Simulation summary

## cubic PbCsCl$_3$ (space group Pm-3m, No. 221)
r2SCAN with spin–orbit coupling results
spin-splitting energy ΔE (VB): 0.00 meV
α (VB spin splitting): 0.00 eV Å
conduction-band split-off energy: 1.70 eV
conduction band spin-splitting energy: 0.00 meV
conduction band spin splitting parameter α$_c$: 0.00 eV Å

## Ga$_3$CuAs$_2$Te$_2$ (space group P-4m2, No. 115)
r2SCAN with spin–orbit coupling results
spin-splitting energy ΔE (VB): 2 meV
α (VB spin splitting): 0.42 eV Å
conduction band spin-splitting energy: 0.00 meV
conduction band spin splitting parameter α$_c$: 0.18 eV Å

## C$_2$H$_8$CaO$_6$P$_2$ (space group C2/c, No. 15)
r2SCAN with spin–orbit coupling results
spin-splitting energy ΔE (VB): 0.00 meV
α (VB spin splitting): 0.00 eV Å
conduction band spin-splitting energy: 0.00 meV
conduction band spin splitting parameter α$_c$: 0.00 eV Å

## SrBa$_4$Cl$_{10}$ (space group I4/m, No. 87)
r2SCAN with spin–orbit coupling results
spin-splitting energy ΔE (VB): 0.00 meV
α (VB spin splitting): 0.00 eV Å
conduction band spin-splitting energy: 0.00 meV
conduction band spin splitting parameter α$_c$: 0.00 eV Å

## YKS$_2$ (space group R-3m, No. 166)
r2SCAN with spin–orbit coupling results
spin-splitting energy ΔE (VB): 0.00 meV
α (VB spin splitting): 0.00 eV Å
conduction band spin-splitting energy: 0.00 meV
conduction band spin splitting parameter α$_c$: 0.00 eV Å

## Pb$_2$RbCsF$_6$ (space group Amm2, No. 38)
r2SCAN with spin–orbit coupling results
spin-splitting energy ΔE (VB): 46 meV
α (VB spin splitting): 0.43 eV Å
conduction band spin-splitting energy: 230 meV
conduction band spin splitting parameter α$_c$: 1.3 eV Å

## C$_9$H$_6$O$_8$Pb$_2$ (space group P-1, No. 2)
r2SCAN with spin–orbit coupling results
spin-splitting energy ΔE (VB): 0.00 meV
α (VB spin splitting): 0.00 eV Å
conduction band spin-splitting energy: 0.00 meV
conduction band spin splitting parameter α$_c$: 0.00 eV Å

## PbYIO6 (space group P-31c)
r2SCAN with spin–orbit coupling results
spin-splitting energy ΔE (VB): 0.00 meV
α (VB spin splitting): 0.00 eV Å
conduction band spin-splitting energy: 0.00 meV
conduction band spin splitting parameter α$_c$: 0.00 eV Å